First-principles data

With r2SCAN, we obtain for ZnB9N (space group R-3m) an electrons per atom (filled shells, Zn 3d) of 10, a band centre from the valence band top (filled shells, Zn 3d) of -7.45 eV, an electrons per atom (filled shells, B 2p) of 2.2, a band centre from the valence band top (filled shells, B 2p) of -4.71 eV, an electrons per atom (filled shells, N 2p) of 4.2 and a band centre from the valence band top (filled shells, N 2p) of -5.57 eV.

Calculations on Al4Ni3Mn (space group Pmmm, #47) with r2SCAN yield an electrons per atom (filled shells, Mn 3d) of 5.9, a band centre from the Fermi level (filled shells, Mn 3d) of -2.54 eV, an electrons per atom (filled shells, Ni 3d) of 9.0, a band centre from the Fermi level (filled shells, Ni 3d) of -2.37 eV, an electrons per atom (filled shells, Al 3p) of 2.4 and a band centre from the Fermi level (filled shells, Al 3p) of -4.42 eV.

Calculations on Cu2ZrHfSi4 (space group P4mm, #99) with r2SCAN yield an electrons per atom (filled shells, Si 3p) of 2.9 and a band centre from the Fermi level (filled shells, Si 3p) of -3.26 eV.

With r2SCAN, we obtain for Co2Fe5 (space group P-1, #2) an electrons per atom (filled shells, Fe 3d) of 6.8, a band centre from the Fermi level (filled shells, Fe 3d) of -2.54 eV, an electrons per atom (filled shells, Co 3d) of 7.7 and a band centre from the Fermi level (filled shells, Co 3d) of -2.89 eV.

Calculations on Ga4Zn3MgY2 (space group P-4m2, #115) with r2SCAN yield an electrons per atom (filled shells, Y 4d) of 2.2, a band centre from the Fermi level (filled shells, Y 4d) of -2.26 eV, an electrons per atom (filled shells, Zn 3d) of 9.9, a band centre from the Fermi level (filled shells, Zn 3d) of -7.72 eV, an electrons per atom (filled shells, Ga 4s) of 1.3 and a band centre from the Fermi level (filled shells, Ga 4s) of -6.70 eV.

With r2SCAN, we obtain for BiPtCa (space group P63mc, #186) an electrons per atom (filled shells, Pt 5d) of 9.3, a band centre from the Fermi level (filled shells, Pt 5d) of -2.79 eV, an electrons per atom (filled shells, Bi 6s) of 1.8, a band centre from the Fermi level (filled shells, Bi 6s) of -11.28 eV, an electrons per atom (filled shells, Bi 6p) of 3.9 and a band centre from the Fermi level (filled shells, Bi 6p) of -2.95 eV.

With r2SCAN, we obtain for AlGaAuNb (space group Pmmm, #47) an electrons per atom (filled shells, Nb 4d) of 4.7, a band centre from the Fermi level (filled shells, Nb 4d) of -2.44 eV, an electrons per atom (filled shells, Au 5d) of 9.5, a band centre from the Fermi level (filled shells, Au 5d) of -5.66 eV, an electrons per atom (filled shells, Ga 4s) of 1.1 and a band centre from the Fermi level (filled shells, Ga 4s) of -7.39 eV.

Calculations on MgSc2Y (space group Immm, #71) with r2SCAN yield an electrons per atom (filled shells, Y 4d) of 2.4, a band centre from the Fermi level (filled shells, Y 4d) of -0.99 eV, an electrons per atom (filled shells, Sc 3d) of 1.8 and a band centre from the Fermi level (filled shells, Sc 3d) of -0.75 eV.

Calculations on Ga2Nb3HfC2 (space group P3m1, #156) with r2SCAN yield an electrons per atom (filled shells, Hf 5d) of 3.0, a band centre from the Fermi level (filled shells, Hf 5d) of -3.31 eV, an electrons per atom (filled shells, Nb 4d) of 4.1, a band centre from the Fermi level (filled shells, Nb 4d) of -3.21 eV, an electrons per atom (filled shells, Ga 4s) of 1.1 and a band centre from the Fermi level (filled shells, Ga 4s) of -6.42 eV.

With r2SCAN+U, we obtain for BaYCuFeO5 (space group P4mm) an electrons per atom (filled shells, Fe 3d) of 5.7, a band centre from the valence band top (filled shells, Fe 3d) of -5.93 eV, an electrons per atom (filled shells, O 2p) of 5.1 and a band centre from the valence band top (filled shells, O 2p) of -3.15 eV.

With r2SCAN, we obtain for Sn4AuPd5 (space group Immm, #71) an electrons per atom (filled shells, Sn 5p) of 2.5 and a band centre from the Fermi level (filled shells, Sn 5p) of -3.57 eV.

With r2SCAN, we obtain for Sn5Ca3 (space group Cmcm, #63) an electrons per atom (filled shells, Sn 5s) of 1.6, a band centre from the Fermi level (filled shells, Sn 5s) of -7.10 eV, an electrons per atom (filled shells, Sn 5p) of 3.1 and a band centre from the Fermi level (filled shells, Sn 5p) of -2.58 eV.